aqueous-phase oxidation of Ga(OH)2(H2O)-PH2 (a model cluster for GaP) with Cl2 at the Ga-P bond, 3 additional explicit water molecules, 1 M etchant, stepwise oxidation by LC-ωPBE-D3(BJ)/SMD//B3LYP-D4 (remark: this method missed its lab check; includes the metal's uptake of water; the metal may hold too few waters) → Gibbs energy of the intermediate relative to the separated reactants (with the bond whole and no new group other than water on the metal after the oxidant has split, 25 °C) -232.3 kJ/mol